Within r2SCAN+U, Zn2MnO3 [Cm, no. 8] is found to have a magnetic moment per atom of 0.0 μB per atom. RuNb2O6 [R3] was studied in r²SCAN, where its magnetic moment per atom equals 0.0 μB per atom. ScNb3C3 [Pm-3m, no. 221] was studied in r²SCAN, where its magnetic moment per atom equals 0.0 μB per atom. CrVF5 [C2/c, no. 15] was studied in r2SCAN+U, where its magnetic moment per atom equals 0.0 μB per atom. Experiment gives it a saturation moment per atom of 0.123 μB. Mn5PtAs2 [C2, no. 5] was studied in r2SCAN+rVV10, where its magnetic moment per atom equals 0.0 μB per atom. ZnMoO4 [I-4] was studied in r²SCAN, where its magnetic moment per atom equals 0.0 μB per atom. Within r2SCAN+rVV10, YAlSnO5 [Pbam] is found to have a magnetic moment per atom of 0.0 μB per atom. Within r2SCAN+rVV10, SnIrS4 [P63/mmc, no. 194] is found to have a magnetic moment per atom of 0.0 μB per atom. Within r²SCAN, SrO [P63/mmc] is found to have a magnetic moment per atom of 0.0 μB per atom. Within r2SCAN+rVV10, Ca3RhBi3 [P21/m] is found to have a magnetic moment per atom of 0.0 μB per atom. LiMgAlIrO6 [C2] was studied in r²SCAN, where its magnetic moment per atom equals 0.0 μB per atom. Within r²SCAN, Nb13V2O15 [P4/mmm] is found to have a magnetic moment per atom of 0.0 μB per atom. Ti2RuO5 [Pmn21, no. 31] was studied in r2SCAN+U, where its magnetic moment per atom equals 0.0 μB per atom. TiMn4Co8Si3 [Pm-3m, no. 221] was studied in r²SCAN, where its magnetic moment per atom equals 1.2 μB per atom. MnP-type platinum monogermanide [Pnma, no. 62] was studied in GGA-PBEsol, where its magnetic moment per atom equals 0.0 μB per atom. K4FeTe3 [P1] was studied in HSE (remark: the magnetic order is undecided), where its magnetic moment per atom equals 0.2 μB per atom.